DFT results

With r2SCAN meta-GGA, we obtain for orthorhombic AgAuRhSc (space group Pmmm, No. 47) a field gradient Vzz (Sc) of -1.50 ×10²¹ V/m², a field gradient's asymmetry (Sc) of 0.76, a quadrupole coupling size (Sc) of 7.97 MHz, a highest NQR line (Sc) of 1.60 MHz, a field gradient Vzz (Rh) of -8.20 ×10²¹ V/m² and a field gradient's asymmetry (Rh) of 0.27. With r2SCAN+rVV10 shifted to the HSE06 gap, we obtain for triclinic C$_{18}$H$_{16}$N$_2$O$_2$ (space group P-1, No. 2) a refractive index at long wavelengths of 1.87, an electronic permittivity of 3.52, a refractive index at 589 nm of 1.98, a birefringence at long wavelengths of 0.472, a birefringence at 589 nm of 0.630 and a Abbe number of 9.0. With r2SCAN meta-GGA, we obtain for orthorhombic CCr$_2$N (space group Pmm2, No. 25) a shear modulus of 273 GPa, a Young's modulus of 644 GPa, a Poisson ratio of 0.18, a density of 6.69 g/cm³, a hydrostatic bulk modulus of 331 GPa and a universal anisotropy index of 0.12. With r2SCAN+rVV10, we obtain for Ca8Sb5P (space group I-4) an electrons per atom (filled shells, Sb 5s) of 1.8, a band centre from the Fermi level (filled shells, Sb 5s) of -8.30 eV, an electrons per atom (filled shells, Sb 5p) of 4.7, a band centre from the Fermi level (filled shells, Sb 5p) of -1.36 eV, an electrons per atom (filled shells, P 3p) of 4.9 and a band centre from the Fermi level (filled shells, P 3p) of -1.34 eV. Calculations on monoclinic barium carbonate (BaCO$_3$) (space group C2/m, No. 12) with r2SCAN meta-GGA yield an electron density of states mass of 0.93 m_e, an effective density of conduction states at 300 K of 2.2e+19 per cm³, a distance to the next conduction band of 0.76 eV, a hole mass of 3.4 m_e, a hole density of states mass of 6.9 m_e and an effective density of valence states at 300 K of 4.5e+20 per cm³. Calculations on monoclinic Fe$_2$Hf$_8$Pt (space group C2/m, No. 12) with r2SCAN meta-GGA yield a net moment of 0.00 μB/atom. Calculations on Sc5Mg2Pd2Ga (space group P4/mbm) with r2SCAN meta-GGA yield an energy of formation of -0.51 eV/atom. With r2SCAN meta-GGA, we obtain for orthorhombic Ag$_3$F$_7$Te (space group Cmc2$_1$, No. 36) a nearest neighbours (Te–F) of 1.91 Å and a nearest neighbours (Ag–F) of 2.23 Å.